## LaSbTe in P4/nmm, tetragonal, (100) surface plane, t_film = 8.7 Å
DFT (PBE) results
electron affinity: 4.2 eV